Computed values

Formula  System  Method  Remark  Result
an isolated pair of neutral Fe and Bi atoms  lowest electronic state found, relative to the separate atoms  scalar-relativistic Hartree-Fock  not checked against measurements; lacks spin-orbit coupling, which matters here  interaction energy (1.6 Å apart) 19.67 eV; interaction energy (1.8 Å apart) 9.153 eV; interaction energy (2 Å apart) 4.282 eV; interaction energy (2.2 Å apart) 2.052 eV; interaction energy (2.4 Å apart) 0.800 eV
pair of neutral Ar and Hg atoms in vacuum  lowest-energy state found, with respect to the isolated atoms  scalar-relativistic PBE0  not checked against measurements  interaction energy (2.2 Å apart) 2.423 eV; interaction energy (2.4 Å apart) 1.314 eV; interaction energy (2.6 Å apart) 0.710 eV; interaction energy (2.8 Å apart) 0.378 eV; interaction energy (3 Å apart) 0.196 eV; interaction energy (3.25 Å apart) 0.080 eV
pair of neutral Be and Y atoms in vacuum  lowest-energy state found, with respect to the isolated atoms  scalar-relativistic CCSD(T)  not checked against measurements  interaction energy (0.35 Å apart) 981.0 eV; interaction energy (0.4 Å apart) 702.1 eV; interaction energy (0.45 Å apart) 511.7 eV; interaction energy (0.5 Å apart) 381.0 eV; interaction energy (0.6 Å apart) 225.3 eV; interaction energy (0.7 Å apart) 142.4 eV
an isolated pair of neutral Li and N atoms  lowest electronic state found, relative to the separate atoms  scalar-relativistic MP2  not checked against measurements  interaction energy (0.05 Å apart) 4502.7 eV; interaction energy (0.07 Å apart) 2905.3 eV; interaction energy (0.1 Å apart) 1772.9 eV; interaction energy (0.125 Å apart) 1274.7 eV; interaction energy (0.15 Å apart) 956.2 eV; interaction energy (0.2 Å apart) 577.7 eV
pair of neutral Be and Cr atoms in vacuum  lowest-energy state found, with respect to the isolated atoms  scalar-relativistic ωB97M-V  not checked against measurements  interaction energy (0.07 Å apart) 12038.7 eV; interaction energy (0.1 Å apart) 7094.2 eV; interaction energy (0.125 Å apart) 4986.7 eV; interaction energy (0.15 Å apart) 3682.4 eV; interaction energy (0.2 Å apart) 2178.0 eV; interaction energy (0.25 Å apart) 1366.9 eV
pair of neutral Cu and Nb atoms in vacuum  lowest-energy state found, with respect to the isolated atoms  scalar-relativistic PBE0  not checked against measurements  interaction energy (2.2 Å apart) -1.274 eV
pair of neutral Ca and Tc atoms in vacuum  lowest-energy state found, with respect to the isolated atoms  scalar-relativistic Hartree-Fock  not checked against measurements  interaction energy (2 Å apart) 4.059 eV; interaction energy (2.2 Å apart) 2.903 eV
pair of neutral Ar and Ti atoms in vacuum  lowest-energy state found, with respect to the isolated atoms  scalar-relativistic Hartree-Fock  not checked against measurements  interaction energy (1.8 Å apart) 6.038 eV; interaction energy (2 Å apart) 3.203 eV; interaction energy (2.2 Å apart) 1.848 eV; interaction energy (2.4 Å apart) 1.180 eV; interaction energy (2.6 Å apart) 0.816 eV; interaction energy (2.8 Å apart) 0.587 eV
Rb–Rb pair (neutral atoms, isolated)  lowest-energy state found, with respect to the isolated atoms  scalar-relativistic r²SCAN  not checked against measurements  interaction energy (0.7 Å apart) 691.3 eV; interaction energy (0.8 Å apart) 437.2 eV; interaction energy (0.9 Å apart) 291.5 eV; interaction energy (1 Å apart) 199.7 eV; interaction energy (1.1 Å apart) 139.2 eV; interaction energy (1.2 Å apart) 98.80 eV
an isolated pair of neutral Tl and Pb atoms  lowest electronic state found, relative to the separate atoms  scalar-relativistic PBE0  not checked against measurements  interaction energy (1 Å apart) 429.1 eV; interaction energy (1.1 Å apart) 275.9 eV
pair of neutral V and Ru atoms in vacuum  lowest-energy state found, with respect to the isolated atoms  scalar-relativistic MP2  not checked against measurements; less sure, as one determinant describes the pair poorly  interaction energy (1.8 Å apart) -3.761 eV
an isolated pair of neutral Ne and Si atoms  lowest electronic state found, relative to the separate atoms  scalar-relativistic Hartree-Fock  not checked against measurements  interaction energy (2.4 Å apart) 0.258 eV; interaction energy (2.6 Å apart) 0.139 eV; interaction energy (2.8 Å apart) 0.073 eV
pair of neutral Al and Se atoms in vacuum  lowest-energy state found, with respect to the isolated atoms  scalar-relativistic ωB97M-V  not checked against measurements  interaction energy (2 Å apart) -3.339 eV
an isolated pair of neutral Cr and Xe atoms  lowest electronic state found, relative to the separate atoms  scalar-relativistic r²SCAN  not checked against measurements  interaction energy (0.7 Å apart) 652.8 eV; interaction energy (0.8 Å apart) 410.7 eV; interaction energy (0.9 Å apart) 269.0 eV; interaction energy (1 Å apart) 177.8 eV; interaction energy (1.1 Å apart) 117.2 eV; interaction energy (1.2 Å apart) 79.26 eV
pair of neutral O and Sb atoms in vacuum  lowest-energy state found, with respect to the isolated atoms  scalar-relativistic LDA  not checked against measurements  interaction energy (0.2 Å apart) 7586.8 eV; interaction energy (0.25 Å apart) 4678.1 eV; interaction energy (0.3 Å apart) 3069.1 eV; interaction energy (0.35 Å apart) 2129.9 eV; interaction energy (0.4 Å apart) 1536.7 eV; interaction energy (0.45 Å apart) 1124.3 eV
pair of neutral C and K atoms in vacuum  lowest-energy state found, with respect to the isolated atoms  scalar-relativistic Hartree-Fock  not checked against measurements  interaction energy (1.4 Å apart) 7.667 eV; interaction energy (1.5 Å apart) 5.936 eV; interaction energy (1.6 Å apart) 4.584 eV; interaction energy (1.8 Å apart) 1.886 eV; interaction energy (2 Å apart) 0.010 eV; interaction energy (2.2 Å apart) -0.961 eV
an isolated pair of neutral Ru and Au atoms  lowest electronic state found, relative to the separate atoms  scalar-relativistic PBE0  not checked against measurements  interaction energy (1.5 Å apart) 26.55 eV; interaction energy (1.6 Å apart) 16.60 eV; interaction energy (1.8 Å apart) 5.788 eV; interaction energy (2 Å apart) 0.793 eV; interaction energy (2.2 Å apart) -1.288 eV; interaction energy (2.4 Å apart) -1.974 eV
pair of neutral Cr and Au atoms in vacuum  lowest-energy state found, with respect to the isolated atoms  scalar-relativistic LDA  not checked against measurements  interaction energy (0.7 Å apart) 730.6 eV; interaction energy (0.8 Å apart) 420.6 eV; interaction energy (0.9 Å apart) 251.3 eV; interaction energy (1 Å apart) 154.0 eV; interaction energy (1.1 Å apart) 95.84 eV; interaction energy (1.2 Å apart) 60.54 eV
an isolated pair of neutral Na and S atoms  lowest electronic state found, relative to the separate atoms  scalar-relativistic MP2  not checked against measurements  interaction energy (1.5 Å apart) 6.143 eV; interaction energy (1.6 Å apart) 3.579 eV; interaction energy (1.8 Å apart) 0.370 eV; interaction energy (2 Å apart) -1.270 eV; interaction energy (2.2 Å apart) -2.163 eV
pair of neutral Mn and Tc atoms in vacuum  lowest-energy state found, with respect to the isolated atoms  scalar-relativistic PBE0  not checked against measurements  interaction energy (0.25 Å apart) 10921.4 eV; interaction energy (0.3 Å apart) 7114.5 eV; interaction energy (0.35 Å apart) 4751.9 eV; interaction energy (0.4 Å apart) 3312.9 eV; interaction energy (0.45 Å apart) 2371.4 eV; interaction energy (0.5 Å apart) 1735.4 eV
pair of neutral Zn and Y atoms in vacuum  lowest-energy state found, with respect to the isolated atoms  scalar-relativistic LDA  not checked against measurements  interaction energy (0.6 Å apart) 1035.5 eV; interaction energy (0.7 Å apart) 566.1 eV; interaction energy (0.8 Å apart) 326.6 eV; interaction energy (0.9 Å apart) 199.2 eV; interaction energy (1 Å apart) 126.4 eV; interaction energy (1.1 Å apart) 82.00 eV
pair of neutral Si and Cs atoms in vacuum  lowest-energy state found, with respect to the isolated atoms  scalar-relativistic Hartree-Fock  not checked against measurements  interaction energy (1.2 Å apart) 79.16 eV; interaction energy (1.3 Å apart) 56.33 eV; interaction energy (1.4 Å apart) 39.84 eV; interaction energy (1.5 Å apart) 28.11 eV; interaction energy (1.6 Å apart) 19.87 eV; interaction energy (1.8 Å apart) 10.16 eV
pair of neutral In and Te atoms in vacuum  lowest-energy state found, with respect to the isolated atoms  scalar-relativistic Hartree-Fock  not checked against measurements  interaction energy (1.4 Å apart) 53.44 eV; interaction energy (1.5 Å apart) 35.56 eV; interaction energy (1.6 Å apart) 23.59 eV; interaction energy (1.8 Å apart) 9.794 eV; interaction energy (2 Å apart) 3.230 eV; interaction energy (2.2 Å apart) 0.259 eV
an isolated pair of neutral Cu and Sb atoms  lowest electronic state found, relative to the separate atoms  scalar-relativistic PBE0  not checked against measurements  interaction energy (2.2 Å apart) -1.691 eV